Calculated properties

Compound, Case, Theory, Remark, Electron affinity [eV]
WMoSe3Te, sheet, r²SCAN, doubtful, 4.02
Ge2 Se1 Te1, "2D slab, uniaxial Δa/a_0 = +2% at fixed transverse dimensions, with a the shortest lattice vector", GGA-PBE, "doubtful: the k-points may have missed a band edge, or a crossing of bands", 3.59
B1 N1, "2D slab, +1.5% equibiaxial in-plane strain", HSE06@PBE, -, 1.00
AsSbSeTe2, sheet, WC, -, 4.34
Cl1 Ge1 P1 Sn1, "2D slab, +0.75% equibiaxial in-plane strain", GGA-PBEsol, -, 4.43
Te2 Zr1, "2D slab, +3% equibiaxial in-plane strain", r²SCAN, -, 4.92
S1 Se1 Sn1, "2D slab, +1% equibiaxial in-plane strain", GGA-PBE, -, 5.12
Ge1 S1, 2D slab, GGA-PBE, -, 3.34
P2 Se3, "2D slab, +2% in-plane uniaxial strain perpendicular to the shortest lattice vector", GGA-PBEsol, -, 3.69
Al1 Ga1 O3, 2D slab, HSE, doubtful, 6.58
PtZrSe4, sheet, GGA-PBEsol, -, 4.93
Ba3 O4 Sn1, "2D slab, uniaxial Δa/a_0 = +2% at fixed transverse dimensions, with a the shortest lattice vector", LAK, doubtful, 3.17
Ge1 S4 Sb2, 2D slab, LDA, doubtful, 5.96
C1 Ge1, "2D slab, uniaxial strain ε_xx = -0.8%, x ∥ shortest lattice vector", GGA-PBEsol, -, 2.81
GaSbSe2Te, "sheet, +1.5% biaxial strain in its plane", HSE06@PBE, doubtful, 5.09
Bi3 S6 Sb1, 2D slab, rSCAN, doubtful, 5.16
S2 Se1 Sn3 Te3, 2D slab, GGA-PBEsol, doubtful, 5.35
Sb2 Se1 Te2, 2D slab, HSE, doubtful, 4.53
Br6 Mg2 Sn1, 2D slab, LDA, -, 3.84
Se1 Te1 W1, "2D slab, uniaxial strain ε_xx = +2.25%, x ∥ shortest lattice vector", r²SCAN, doubtful, 4.22
Sb4 Se3 Te3, "2D slab, uniaxial strain ε_xx = +0.75%, x ∥ shortest lattice vector", GGA-PBE, -, 4.70
As1 P1 S8 Sb2, 2D slab, GGA-PBEsol, -, 4.85
InGaSSe, "sheet, +4.8% uniaxial strain in its plane, at right angles to a shortest lattice vector", r²SCAN, doubtful, 4.81
Bi1 Ge1 Sb1 Te4, "2D slab, +1% equibiaxial in-plane strain", WC, doubtful, 4.42